Crystal  Symmetry  experimental value  Functional  Shear modulus of elasticity [GPa]  Elastic modulus [GPa]
OSnTa₇  I4̄m2  -  r2SCAN meta-GGA  72  195
zirconium  Cmcm  Zr (hcp, P63/mmc): shear modulus = 35 GPa; Zr (hexagonal, P63/mmc): Young's modulus = 94.5 GPa (298 K)  r2SCAN meta-GGA  41  109
FeSi23O47F  P1  -  r2SCAN meta-GGA  39  86
Cu2HgSiSe3S  Cm  -  r2SCAN meta-GGA  27  71
B₂Co₉O₅₀Si₁₆Ti₃  P1  -  r2SCAN+U+rVV10  17  44
GaGeNi₆  Fm3̄m  -  r2SCAN meta-GGA  100  258
Al₂₃O₇  P3m1  -  r2SCAN+rVV10  67  168
KBa2PCl2  P63mc  -  r2SCAN+rVV10  14  36
Al₂BePd₃  Cmmm  -  DFT (PBEsol)  43  120
YFe5Sn  P4/nmm  -  r2SCAN meta-GGA  45  117
InNbO₄Te₂Ti₄  P4/mmm  -  DFT (PBEsol)  31  83
PdSn₄  P3₁21  -  r2SCAN meta-GGA  24  64
BiK₃S₃  P2₁3  -  r2SCAN meta-GGA  10  25
SrPd2Pt3  P6/mmm  -  r2SCAN meta-GGA  71  184
C₃Hf₂N₂TiZr₂  C2/m  -  r2SCAN meta-GGA  193  460
Rb₂Sc₆Se₉  P3̄1m  -  r2SCAN meta-GGA  26  65
Ni₄O₈Sr  R3̄m  -  r2SCAN+U  53  135
I₂NbSeTe  P1  -  r2SCAN+D4  11  29
BeMg₂Te₄Zn  I4̄  -  r2SCAN meta-GGA  21  53
B₆Co₈Fe₃Ni₁₂  Fm3̄m  -  r2SCAN meta-GGA  106  276
C₂HfSiTi₂  P6₃/mmc  -  r2SCAN meta-GGA  141  339
Cu2Mn3(AsO4)3  C2/c  -  r2SCAN+U  36  99
Ba₄Nb₁₄O₂₃  Cmmm  -  r2SCAN meta-GGA  98  249
Be₂S₃Zn  P6₁  -  r2SCAN meta-GGA  54  136
Nb₃Ni₅O₁₂  R3  -  r2SCAN+U  77  204
lanthanum sulfide  Pnma  -  r2SCAN meta-GGA  35  90
Hf₅La₃N₁₀Y₂  C2/m  -  r2SCAN meta-GGA  137  336
zirconium monosilicide  Pnma  -  r2SCAN meta-GGA  97  239
B₂BrCo₄La₃Si₂  I4̄m2  -  r2SCAN meta-GGA  41  106
GaNb₅O₁₂  Cmmm  -  r2SCAN meta-GGA  101  265
GeHf₄Sc₂Se₁₂  C2/m  -  r2SCAN meta-GGA  25  60
Bi₄O₈TeY₂  P4/mmm  -  r2SCAN+rVV10  32  83